Simulation summary

non-crystalline HfO$_{2}$ with 6.7 surface OH groups per square nanometer, reaction HfCl4 → HfCl3* + Cl* at a full inhibitor layer of imidazole (bound by imidazole + OH* → C3H3N2* + H2O; 3.3 per nm²), 1.19 nm² cell by ωB97M-V//r²SCAN+rVV10 (remark: not checked against measurements; one patch of a glass that a learned potential made) -> reaction energy to the adsorbed products, relative to the separated reactants -2.16 eV